Simulation summary

formula & space group & system & functional & remark & near-Fermi-level density of states (DOS, window half-width ≈ 0.2 eV) [states/eV per atom] \\
\hline
tetragonal AgIn₄ & I4/mmm & (110)-oriented surface, thickness t = 4.6 Å & r2SCAN & doubtful & 0.478 \\